DFT results

PBEsol ΔSCF on r2SCAN+rVV10 geometries predicts that a Pt atom (in C8H12Pt; bonded to 3 C, and to N of the surface) of reacted Pt(MeCp)Me3 (split into C9H15Pt (on N and Si) and H (on N)) on bare β-Si$_{3}$N$_{4}$ (0001) surface (surface coverage 0.67 nm⁻²) (remark: not checked against measurements; the surface is metastable, as it has a lower form; other products may be lower; less sure for a transition metal in a compound) has a core-level Pt 4f7/2 binding-energy shift (relative to Pt bonded to 8 C in gaseous Pt(MeCp)Me3) of -0.09 eV.
RPBE ΔSCF on r2SCAN+rVV10 geometries predicts that a Pt atom (in C9H15Pt; bonded to 8 C) of the adsorbed product of the step Pt(MeCp)Me3 → C9H15Pt* + H* (Pt(MeCp)Me3 dissociates at a C-H bond of the ring's methyl) on (2×2)-O_fcc/Pt(111) at θ_O = 0.25 (surface coverage 0.94 nm⁻²) (remark: not checked against measurements; the program warned about the relaxation's electronic state; the product may have lower forms; less sure for a transition metal in a compound) has a core-level Pt 4f7/2 binding-energy shift (relative to Pt bonded to 8 C in gaseous Pt(MeCp)Me3, after adding the adsorbate-free surface's work function) of -0.30 eV.
PBEsol ΔSCF on r2SCAN+rVV10 geometries predicts that a Pt atom (bonded to 4 C, and to 2 O of the surface) of intact adsorbed Pt(MeCp)Me3 on OH-terminated amorphous InGaZnO$_{4}$ (6.9 OH nm⁻²) (surface coverage 0.86 nm⁻²) (remark: not checked against measurements; one small patch, and a learned potential made the glass; the surface is metastable, as it has a lower form; partly dissociated, with a bond stretched by over 18%; a bond of the surface opens; less sure for a transition metal in a compound) has a core-level Pt 4f7/2 binding-energy shift (relative to Pt bonded to 8 C in gaseous Pt(MeCp)Me3) of -0.82 eV.